Calculated properties

Compound	Space group	Case	Method	Average lattice thermal conductivity at 300 K (BTE, r2SCAN) with the atomic mass of one element changed [W/mK]	Lattice thermal conductivity along the most conductive direction at 300 K (BTE, r2SCAN, atomic mass of one element changed) [W/mK]	κ_lat along the lowest-conductivity axis (T = 300 K, BTE, r²SCAN, mass of one atomic species changed) [W/mK]	κL,max/κL,min at 300 K (r²SCAN, BTE, mass of one element modified)	κ_lat (avg., isotopically pure, 300 K, r2SCAN-BTE, mass of one element modified) [W/mK]	Average phonon linewidth-to-frequency ratio at 300 K from the r2SCAN Boltzmann transport equation with the mass of one element modified [%]
Mg₄CdSe₅	P3m1, no. 156	temperature: 300, mass of: Cd, mass: 24.3	Boltzmann equation in r²SCAN, with Cd's mass set to 24.3	13.90	15.13	11.45	1.32	14.82	0.92
wolframite-type ScTaO4	P2/c	temperature: 300, mass of: Ta, mass: 92.9	Boltzmann equation in r²SCAN, with Ta's mass set to 92.9	10.42	12.81	7.73	1.66	10.42	1.56
CaGeO3	C2/c	temperature: 300, mass of: Ge, mass: 28.1	Boltzmann equation in r²SCAN, with Ge's mass set to 28.1	5.21	6.78	4.07	1.67	5.25	1.75
kesterite AgCuZnSnSe₄	-	temperature: 300, mass of: Ag, mass: 63.5	Boltzmann equation in r²SCAN, with Ag's mass set to 63.5	2.60	2.61	2.57	1.02	2.61	4.24
SrAgO2	C2/m	temperature: 300, grain: 20, mass of: Sr, mass: 24.0	Boltzmann equation in r²SCAN, with Sr's mass set to 24	7.28	8.49	6.32	1.34	7.33	1.55
LiNbO3-type MgTiO₃	R3c, no. 161	temperature: 300, mass of: Ti, mass: 92.9	Boltzmann equation in r²SCAN, with Ti's mass set to 92.9	11.29	11.58	11.15	1.04	11.44	1.50
CaBe2As2	P-3m1	temperature: 300, mass of: Ca, mass: 87.6	Boltzmann equation in r²SCAN, with Ca's mass set to 87.6	18.99	21.64	13.69	1.58	20.01	0.66
chalcopyrite LiInSe₂	-	temperature: 300, mass of: Li, mass: 63.5	Boltzmann equation in r²SCAN, with Li's mass set to 63.5	4.83	5.83	4.33	1.35	4.93	1.30
Cu₂InBS₄	I-4, no. 82	temperature: 300, mass of: B, mass: 114.8	Boltzmann equation in r²SCAN, with B's mass set to 114.8	4.11	4.17	3.98	1.05	4.15	2.89
SnSiTe₂	Pm, no. 6	temperature: 300, mass of: Si, mass: 72.6	Boltzmann equation in r²SCAN+rVV10, with Si's mass set to 72.6	1.94	2.48	1.53	1.62	1.95	3.52
Nd₂GeBr₂	P-3m1, no. 164	temperature: 300, mass of: Nd, mass: 40.1	Boltzmann equation in r²SCAN+rVV10, with Nd's mass set to 40.1	4.57	6.38	0.97	6.56	4.64	2.08
Th₂N₂Se	P-3m1, no. 164	temperature: 300, mass of: N, mass: 42.0	Boltzmann equation in r²SCAN, with N's mass set to 42	9.46	11.48	5.40	2.12	9.59	1.15
calcium ferrite-type CaAl2O4	Pnma	temperature: 300, mass of: Al, mass: 69.7	Boltzmann equation in r²SCAN, with Al's mass set to 69.7	12.01	16.89	9.46	1.78	12.09	1.50
monoclinic SrAl₂O₄	-	temperature: 300, mass of: Sr, mass: 40.0	Boltzmann equation in r²SCAN, with Sr's mass set to 40	3.03	3.33	2.78	1.20	3.03	2.23
trirutile ZnTa₂O₆	-	temperature: 300, mass of: Zn, mass: 24.3	Boltzmann equation in r²SCAN, with Zn's mass set to 24.3	4.87	5.13	4.34	1.18	4.88	4.32
Cu₂CdSiSeS₃	Cm, no. 8	temperature: 300, mass of: Cd, mass: 65.4	Boltzmann equation in r²SCAN, with Cd's mass set to 65.4	3.98	4.54	3.27	1.39	4.01	3.25